| Crystal | Space group | Method | Volume [Å³/atom] |
|---|---|---|---|
| KSrLaCl6 | #163 | r2SCAN+rVV10 | 33.4 |
| Sr3In3Ga8 | #71 | DFT-r2SCAN | 23.1 |
| CaSc2Au3 | P4/mmm | DFT-r2SCAN | 20.7 |
| Mg4PdZn3 | #123 | DFT-r2SCAN | 16.9 |